Calculated properties

## the reaction Si3H8* → SiH3SiH2SiH2* + H* on Si-terminated MnP-type RhSi(011) (axes b < a < c) precovered with 10.1 F per nm², 1.58 nm² cell
rev-vdW-DF2 results
remark: this method missed its lab check on clean surfaces' barriers; the layer has a lower arrangement that the search missed; the surface itself rearranges; counts from the reactant's rearranged layer; may include a further rebuilding of the surface; a lower path, on which other bonds change too, may exist; the barrier may be too low, as DFT didn't follow the whole path; the clean surface was searched harder than the layer; DFT didn't follow the whole path; it binds differently on the clean surface
ΔΔE_TS (covered − clean, each vs. gas phase): 0.31 eV

## Ti_6 cluster on α-cristobalite SiO2(101) (2.4 OSiMe3/nm², 2.4 OH/nm²), most stable structure located, not reacted with the substrate
HSE06+D3(BJ)//r2SCAN+rVV10 results
remark: the same calculation in r2SCAN+rVV10 missed its lab check; may include a change of the surface itself; an atom lies within the surface; includes the cost of raising sunken adatoms to the surface; a much lower form may have been missed; rests on an intact structure that is metastable against reacting with the surface; the program warned about an electronic state; the flat form may be barely stable, or a saddle; the heaped form may be barely stable, or a saddle; the flat form isn't level
energy per atom to break the cluster up completely into isolated adatoms on the surface: 1.63 eV

## zinc-blende SiGe (F-43m), Mn on Si's site, an ordered alloy, charge -1, spin 2, about Cs symmetry, nucleus: Si with 4 Ge at 2.39 to 2.41 Å, 3.94 Å from the atom with the most spin, mean of 2 alike
r2SCAN on HSE06 geometries results
remark: may be spin-contaminated
spin density integrated over the atom's Voronoi cell: -0.005 electrons

## Al2O3 on InGa3Zn2O8 (both amorphous), Zn atom (bonded to 4 O at 1.89 to 2.10 Å; 1.3 Å from the defect's centre; 2.1 Å into the amorphous InGa3Zn2O8 from the interface) at a Ga vacancy with added H (charge -2; 1.6 Å into the amorphous InGa3Zn2O8 from the interface) in a stack
HSE06 hybrid DFT results
remark: one small model of the interface; includes a wider rearrangement of the stack; atoms move off their sites
ground-state intrinsic atomic orbital charge q_IAO of Zn: 1.53 e

## a free-standing (0001) film of 6 cation layers cut from hexagonal (P-3m1) La2O3, indexed on a 3.9 × 3.9 × 6.1 Å cell, 2×2 cell, bare, doped with 1 Lu for La per 53 Å² cell, dopants in the middle layers
r2SCAN on r2SCAN+rVV10 geometries results
remark: not checked against measurements
solution energy (taking up bixbyite Lu2O3 and giving off hexagonal La2O3): 0.733 eV per Lu
magnitude of the doping-induced change in the vacuum-level step: 0.23 eV

## c-diindium trioxide, N_O-V_In pair, charge +1, spin 1/2, on the In site with 6 O at a mean 2.19 Å, about C1 symmetry, nucleus: In with 6 O at 2.15 to 2.33 Å, 3.49 Å from the atom with the most spin
PBEsol on HSE06 geometries results
remark: this charge is never the stable one; the isotropic part lacks core polarization
¹¹⁵In isotropic hyperfine constant: 58.5 MHz
anisotropic ¹¹⁵In hyperfine interaction constant b (A∥ = a + 2b): 2.03 MHz

## CH3CCCHCCHCH adsorbed on CoSi2(110) exposing both Co and Si atoms
r2SCAN+rVV10//rev-vdW-DF2 results
remark: the same calculation in rev-vdW-DF2 missed its lab check
ΔE_f [CH4(g)/H2(g) reference]: 7.66 eV

## V_O with 2 added F near the m-HfO2(001)/a-SiO2 interface, 5.9 Å inside the m-HfO2 layer, measured from interface 1
HISS results
remark: one site in one model; involves a charge at which the stack's own anions bond to each other; its depth differs with its charge; the same calculation in HSE06 missed its lab check
height of the +2/+1 charge-state transition level above the valence band maximum of monoclinic HfO2: 1.67 eV

## 2H-molybdenum(IV) telluride, Rh_Mo
HSE06 hybrid DFT results
remark: unreliable, as a larger cell changes the relaxation energy greatly
relaxation energy for hole capture in charge state -1: 0.15 eV
mean phonon energy of the q → q + 1 hole-capture transition with q = -1: 13 meV

## OsAl (Pm-3m), Ru migration by the vacancy mechanism, on Os's site, paired with a vacancy of Os, rich limits set by the pure elements or spontaneous vacancies, ignoring other compounds
RPBE on r2SCAN geometries results
remark: the same calculation in r2SCAN missed its lab check; an upper bound; diffusion in real samples may be far faster
activation energy of diffusion with equilibrium vacancies, Os-rich: 3.94 eV
activation energy of diffusion with equilibrium vacancies, Al-rich: 3.22 eV

## ordered In0.25Al0.75P (P-43m), Pd_i, alloy with an ordered atomic arrangement
HSE06 hybrid DFT results
remark: a lower state may be missing; less sure for a partly filled d or f shell; the host's gap may be too narrow; this method missed its lab check
(+/0) thermodynamic transition level above the valence band edge: 0.16 eV
(+/0) thermodynamic transition level below the conduction band edge: 2.25 eV

## m-phase ZrO2 (P21/c), Sc dopant at 6.25% of cation sites, O vacancies at 1.56% (charge-compensating) and 3.12% (uncompensated) of O sites, no applied stress, one SQS realization with cell contents Zr30Sc2O61
HSE06 on r2SCAN+rVV10 geometries results
remark: not checked against measurements
offset of the highest occupied level from that of the polar Pca2_1 phase, aligned at the anions: 0.59 eV
CBM relative to the polar Pca21 phase's CBM, anion-aligned: 0.03 eV

## hydroxylated α-Al2O3(0001) surface with 15.3 bridging OH groups per nm², band of the Al-O stretch of OH bonded to two Al and Mo (mixed with the bend of OH bonded to two Al and Mo; antisymmetric Mo-O stretch of O bonded to two Al and Mo; one mode per cell) at the reacting site before the step O-H* + (O)2MoF4* → (O)3MoF3* + HF (earlier: MoF6 binds at O-H and loses F as HF, then the grafted group loses F as HF to another O-H), supercell cross-section 1.4 nm²
r2SCAN+rVV10 results
remark: less sure, as it couples to atoms that were held
relative weight of the specified vibration in the band: 24 %

## CH3N(CH)CH2 adspecies on the Al termination of Ni2Al3(10-11)
RPBE//rev-vdW-DF2 results
remark: the same calculation in rev-vdW-DF2 missed its lab check
ΔE_f (vs. CH4(g), NH3(g), H2(g)): 3.50 eV

## amorphous ternary oxide containing indium and gallium in a mole ratio of 1 to 5, Ga atom (bonded to 5 O at 1.90 to 1.98 Å), defect-free, melt-quenched sample 7
r2SCAN with semicore states results
remark: such values missed their lab check; a learned potential made the glass
⁷¹Ga quadrupolar coupling constant C_Q: 15.0 MHz

## antipolar orthorhombic (Pbca) HfO2 with Sn on 6.25% of the cation sites, clamped to the polar phase's (111) plane at +2% biaxial strain, in its own lowest orientation, one quasi-random Hf30Sn2O64 cell
r2SCAN meta-GGA results
remark: not checked against measurements
relative energy with respect to the ferroelectric Pca2_1 film: 6.4 meV per formula unit

## cadmium(II) selenide (F-43m), fully relaxed (111)[1-10] shear deformation
r2SCAN meta-GGA results
shear modulus G at small strain: 10.8 GPa

## vacancy-compensated Ca-doped Pca2₁ ZrO2, Ca on 6.25% of cation sites and vacancies on 3.12% of O sites, polar-phase (001) in-plane lattice, ε_∥ = 0%, this phase in its lowest-energy epitaxial orientation, single quasirandom Zr30Ca2O62 supercell
DFT (PBEsol) results
remark: not checked against measurements; the polar phase is strongly distorted; the best-oriented polar phase is strongly distorted
relative energy with respect to the ferroelectric Pca2_1 film: 0.0 meV per formula unit

## initially bare hexagonal La2O3(0001), after adsorbing 1.7 HBr per nm², removal of one surface atom as H2O(g), 1.20 nm² cell
r2SCAN+rVV10 results
remark: not checked against measurements; an upper bound
lowest-energy removal cost among the sites examined, any ligands taken off the surface: 1.58 eV

## monoclinic HfO2 (P21/c), F on O's site next to Lu on Hf's site, in its lowest form at each charge
HSE06 hybrid DFT results
remark: the supercell may bias an open shell's anisotropy; not checked against measurements
thermodynamic transition level ε(0/-1) relative to the valence band maximum at a hydrostatic volumetric strain of -1.5%: 5.706 eV
thermodynamic transition level ε(0/-1) relative to the valence band maximum at a hydrostatic volumetric strain of +1.5%: 5.616 eV
Fermi level above E_V at which the stable charge state changes between 0 and -1, with -2% biaxial strain in the (001) plane: 5.760 eV
Fermi level above E_V at which the stable charge state changes between 0 and -1, with +2% biaxial strain in the (001) plane: 5.562 eV
ε(0/-1) − E_VBM under [100] uniaxial stress at -1% strain: 5.713 eV
ε(0/-1) − E_VBM under [100] uniaxial stress at +1% strain: 5.591 eV

## CH3CH2OH adsorbed on Rh(111) precovered with 1.9 (Cp) per nm², 1.57 nm² cell
r2SCAN+rVV10//rev-vdW-DF2 results
remark: the same calculation in rev-vdW-DF2 missed its lab check on clean surfaces; the slab's lower magnetic state isn't used; the clean surface's cell may differ in width; it binds differently on the clean surface
adsorption energy difference from the bare surface (positive if weaker): 0.16 eV

## the aqueous cleavage of the Si-O bond of Si(OH)-O at a corner of the cube Si8O12, whose other corners bear H (a cluster model of SiO2) by HF2⁻, 3 further explicit waters, etchant at 1 mol/L, associative path
r2SCAN-D4/SMD//B3LYP-D4 results
remark: this method missed its lab check
ΔG of the reactant complex vs. separated reactants (25 °C): 9.8 kJ/mol
activation free energy from the separated reactants to the first transition state (Si–F bond formation) at 25 °C: 47.6 kJ/mol
Gibbs energy of the addition intermediate at 25 °C measured from the isolated reactants: 30.9 kJ/mol
ΔG‡ of the second TS (Si–O scission with H transfer, 25 °C) measured from the separated reactants: 45.6 kJ/mol
ΔG_PC relative to isolated reactants (T = 25 °C): 1.0 kJ/mol

## gold dialuminide (Fm-3m), chromium diffusion by exchange with a vacancy, replacing aluminum, with an aluminum-site vacancy as its partner
optB86b-vdW on r2SCAN geometries results
remark: the same calculation in r2SCAN missed its lab check
extrinsic diffusion activation energy (fixed vacancy concentration): 0.99 eV

## gas-phase ion-pair formation e⁻ + Co(CO)(NO)(thf) → Co(CO)(thf)⁺ + NO⁻ + e⁻, thf: tetrahydrofuran
B2GP-PLYP-D3(BJ)//ωB97X-D3(BJ) results
remark: not checked against measurements
0 K thermochemical limit for the reaction: 6.48 eV